Calculated properties

[HSE06 on r²SCAN geometries] amorphous InGaZnO4 of low density (5.24 g/cm³), In atom (bonded to 5 O; to 4 O without the defect; 3.32 Å from the defect) at interstitial H (charge -1; as H on metal; nearest metals Zn at 1.6 Å, In at 2.0 Å, Ga at 2.9 Å, Ga at 3.1 Å and In at 3.3 Å) (remark: such values missed their lab check, which had only other elements; a learned potential made the glass; usually not the lowest form at this charge): quadrupole coupling C_Q of ¹¹⁵In = 404 MHz
[LAK on r²SCAN geometries] In2O3 (amorphous), In atom (bonded to 5 O; 3.07 Å from the defect) at interstitial H (charge -1; as H on metal; nearest metals In at 1.7 Å, In at 2.0 Å, In at 3.0 Å, In at 3.1 Å and In at 3.1 Å) (remark: such values missed their lab check, which had only other elements; a learned potential made the glass; usually not the lowest form at this charge; includes a lasting rearrangement of the glass; the sign means little, as η is near 1): quadrupole coupling C_Q of ¹¹⁵In = -221 MHz